Simulation summary

r2SCAN with half a core hole run on amorphous InGaZnO4, O atom (neighbours Ga at 1.81 Å (which has 4 O), Zn at 1.96 Å (4 O), Zn at 1.96 Å (4 O); 2.81 Å from the defect) at an O vacancy (charge 0; the missing O was bonded to 1 In, 1 Ga and 2 Zn; nearest metals In at 1.7 Å, Ga at 1.7 Å, Zn at 2.4 Å, Zn at 2.8 Å and In at 3.6 Å), 1 eV line broadening, absolute energy scale set by the measured peak of ZnO (remark: not checked against measurements; a learned potential made the glass) finished: O K-edge absorption cross section at the 1st of 3 peaks = 0.94 Mb, oxygen K-edge photoabsorption cross section at peak 2 of 3 = 0.96 Mb, O K-edge absorption cross section at the 3rd of 3 peaks = 0.57 Mb